r2SCAN run on tetragonal MnIn₂ intermetallic in P4/mmm finished: formation energy from the elements = -0.06 eV atom⁻¹
r2SCAN run on orthorhombic dicalcium aluminate in Pbam finished: bulk modulus B = 151 GPa
r2SCAN run on orthorhombic ScTi₅N₄ (scandium titanium nitride) in Pmmm finished: mass per unit volume = 4.77 g/cm^3, formation energy ΔEcp relative to the most competing phases = 26 meV/atom, atomization energy per atom = 6.35 eV atom⁻¹, density of states at the Fermi energy = 0.45 per eV per atom
r²SCAN+rVV10 run on rhombohedral sodium stannate trihydrate in R3̄ finished: shear elastic modulus = 24 GPa, Young's modulus of elasticity = 59 GPa
r2SCAN run on tetragonal SiTe₄O₄F₂₀ in I4̄ finished: ε∞ (r2SCAN) = 1.97
r2SCAN run on Ga2Ti4O9 in C2/c finished: mass per unit volume = 4.20 g/cm^3, formation energy ΔEcp relative to the most competing phases = 65 meV/atom, atomization energy per atom = 6.16 eV atom⁻¹
HSE06 run on trigonal CdPbTeO₆ in P3̄1c finished: theoretical direct band gap = 0.60 eV
r²SCAN+rVV10 run on rhombohedral Sn₅In₆Ni₆Co₃Rb₂ in R3m (remark: the magnetic order is undecided) finished: maximum local magnetic moment = 1.28 μB, μ0M = 0.09 T, magnitude of the spin polarization at the Fermi level = 17 %, FM stabilisation energy against the most favourable competing order = 0.0 meV per magnetic atom
r2SCAN run on orthorhombic lead dioxide in Pnma finished: formation energy from the elements = -0.90 eV atom⁻¹ [experiment: PbO2 (plattnerite, P42/mnm): formation enthalpy = -277.4 kJ/mol (298.15 K)]
the filling of voids (a learned potential's choice of filling) run on NaCu4S3 in R-3m, element: Cu finished: number of Cu atoms inserted per formula unit = 2
HSE06+D3 run on trigonal Al₄MgLu₂Te₄S₆ in P3̄m1 finished: theoretical bandgap energy = 2.62 eV
HSE06 run on hexagonal silver trifluoride in P6₁22 finished: theoretical direct band gap = 2.30 eV, theoretical band-gap energy (incl. SOC) = 2.06 eV